First-principles data

| crystal | space group | case | functional | remark | result |
|---|---|---|---|---|---|
| HfN | Fm-3m | Os migration by the vacancy mechanism, on N's site, paired with a vacancy of N | PBEsol on r2SCAN geometries | not checked against measurements; activation energies built on it missed their lab check | activation energy for migration in three dimensions 3.22 eV; highest transition-state energy among the impurity hops, referenced to the ground-state impurity–vacancy complex 2.16 eV |
| orthorhombic dinickel silicide | #62 | gallium diffusing by the vacancy mechanism, Ni sublattice, paired with V_Ni, lattice parameters b < a < c | optB86b-vdW on r2SCAN geometries | not checked against measurements; activation energies built on it missed their lab check | migration energy along [010] 1.16 eV; upper bound on the barrier to 3D long-range migration, Em 1.34 eV; highest transition-state energy among the impurity hops, referenced to the ground-state impurity–vacancy complex 1.06 eV |
| trigonal Ni2Al3 | #164 | iridium diffusing by the vacancy mechanism, Al-site substitutional–vacancy pair, vacancy also on the Al site | PBEsol on r2SCAN geometries | not checked against measurements; activation energies built on it missed their lab check | migration energy in the (001) plane 1.61 eV; upper bound on the barrier to 3D long-range migration, Em 1.95 eV; highest transition-state energy among the impurity hops, referenced to the ground-state impurity–vacancy complex 1.61 eV |
| cubic ruthenium monosilicide | #221 | gallium diffusing by the vacancy mechanism, Ru-site substitutional–vacancy pair, vacancy also on the Ru site | r2SCAN meta-GGA | not checked against measurements; activation energies built on it missed their lab check | activation energy for migration in three dimensions 3.61 eV; highest transition-state energy among the impurity hops, referenced to the ground-state impurity–vacancy complex 3.61 eV |
| hexagonal tantalum nitride | #189 | palladium hopping between interstitial positions | PBEsol on r2SCAN geometries | not checked against measurements | migration energy along [001] 2.94 eV; upper bound on the barrier to 3D long-range migration, Em 3.38 eV; true interstitial energy above the ground-state configuration on a host lattice site 1.44 eV; direct interstitial hopping barrier (no intermediate substitutional configuration) 1.50 eV |
| tetragonal iridium oxide | #136 | rhenium diffusing by the vacancy mechanism, Ir-site substitutional–vacancy pair, vacancy also on the Ir site | optB86b-vdW on r2SCAN geometries | not checked against measurements; a lower path may be missing; activation energies built on it missed their lab check | activation energy for migration in three dimensions 5.36 eV; highest transition-state energy among the impurity hops, referenced to the ground-state impurity–vacancy complex 5.17 eV |
| diffusion of the interstitial H along the coincidence interface of C54 TiSi2(001) with N-terminated wurtzite AlN(000-1) | - | surface unit cell ratio 4:9, rotation angle 0.1°, AlN strain 2.5% and 1.9%, axis convention a < b < c | RPBE | the same calculation in r2SCAN missed its lab check; an idealized interface; some host atoms leave their sites in the lowest form | migration barrier along [110] 0.87 eV; migration energy in the plane, orthogonal to [110] 0.92 eV; migration barrier along the easiest direction, referenced to bulk 0.49 eV; migration barrier in the easiest direction minus the bulk's, plus the segregation energy -0.26 eV |
| diffusion of the pair of substitutional Zn and a vacancy on Al sites along the Σ5 (310)[001] symmetric tilt grain boundary in L12 Al3Sc | - | - | DFT (PBEsol) | not checked against measurements | migration barrier along [001] 1.01 eV; migration barrier along [1-30] 2.08 eV; migration barrier along the easiest direction, referenced to bulk -0.02 eV; migration barrier in the easiest direction minus the bulk's, plus the segregation energy -1.34 eV |
| zinc-blende AlAs | F-43m | Ag migration by the interstitial mechanism, path: the lowest for long-range travel, charge +1 | r2SCAN meta-GGA | not checked against measurements | Em 0.29 eV |
| TiTaN2 | I41/amd | Fe migration by the interstitial mechanism, an ordered alloy | RPBE on r2SCAN geometries | not checked against measurements | migration energy along [010] 0.63 eV; activation energy for migration in three dimensions 0.69 eV; highest saddle-point energy along the Fe diffusion path relative to bulk Fe 6.10 eV |
| silicon vacancy on the (110)-oriented surface of C11b-structured MoSi2 with both Mo and Si in the terminating layer | - | bulk-terminated surface | r2SCAN meta-GGA | this method missed its lab check on pure metals' adatoms; this ideal face wouldn't be stable in equilibrium | migration barrier along [-110] 0.63 eV; Em (⊥ [-110]) 0.71 eV |
| hexagonal molybdenum phosphide | #187 | chromium hopping between interstitial positions | RPBE on r2SCAN geometries | not checked against measurements | migration energy along [001] 1.01 eV; activation energy for migration in three dimensions 1.69 eV; highest saddle-point energy along the Cr diffusion path relative to bulk Cr 5.62 eV |
| cubic gallium phosphide | - | sulfur hopping between interstitial positions, path: the lowest for long-range travel, charge 0 | HSE06 hybrid DFT | not checked against measurements | Em 0.93 eV; migration volume ΔVm = ∂Em/∂P 2.6 Å^3; lowest slope of migration energy vs. tensile biaxial strain in the (001) plane among hop orientations -45 meV/%; dE_m/dε for in-plane biaxial strain, (001) plane (ε > 0 in tension, max. over orientations) 41 meV/%; smallest signed change in migration barrier per unit tensile strain over all orientations, uniaxial stress along [110] -38 meV/%; (∂Em/∂ε)_max over orientations, uniaxial stress along [110], tension positive 78 meV/% |
| diffusion of the pair of substitutional Mg and a vacancy on Si sites in bulk C54 TiSi2 | - | - | DFT (PBEsol) | not checked against measurements | migration energy barrier 1.14 eV |
| cubic trimolybdenum silicide | #223 | beryllium hopping between interstitial positions | PBEsol on r2SCAN geometries | not checked against measurements | activation energy for migration in three dimensions 0.09 eV; highest saddle-point energy along the Be diffusion path relative to bulk Be 4.60 eV |
| tetragonal Ta4N3 | #139 | aluminum hopping between interstitial positions, vacancy-ordered B1 superstructure | PBEsol on r2SCAN geometries | not checked against measurements | migration energy in the (001) plane 3.26 eV; upper bound on the barrier to 3D long-range migration, Em 4.49 eV; highest saddle-point energy along the Al diffusion path relative to bulk Al 9.03 eV |
| diffusion of the interstitial F in bulk MnP-type NiSi | - | - | RPBE | not checked against measurements; a path might leave an antisite behind; some host atoms leave their sites in the lowest form | migration energy barrier 0.60 eV |
| TiB2 | P6/mmm | Ca migration by the vacancy mechanism, on Ti's site, paired with a vacancy of Ti | r2SCAN meta-GGA | not checked against measurements; activation energies built on it missed their lab check | migration energy in the (001) plane 5.81 eV; upper bound on the barrier to 3D long-range migration, Em 9.58 eV; highest transition-state energy among the impurity hops, referenced to the ground-state impurity–vacancy complex 3.52 eV |